DFT results

Crystal  System  Method  Remark  Piezo coefficient d33 [pm/V]  Piezo coefficient d31 [pm/V]  Piezo coefficient d15 [pm/V]  d33,f piezo coefficient of a clamped thin film (c-axis direction) [pm/V]
Zn-Si co-doped wurtzite GaN with 12.5% Zn and 12.5% Si on the cation sites  fully relaxed, single Ga36Zn6Si6N48 SQS, single domain  r²SCAN+rVV10  this method missed its lab check  2.6  -1.4  -3.2  1.88